DFT results

Ge₂SiSn (space group P-4m2), under uniaxial strain of +2.4% in the [001] direction | DFT (PBE) | mean atomic volume: 26 Å³/atom
Cu₂GePbS₄ (space group I-4), (001) plane strained biaxially by +2.4% | PET-MAD-S 1.6 (machine-learned potential) | mean atomic volume: 22 Å³/atom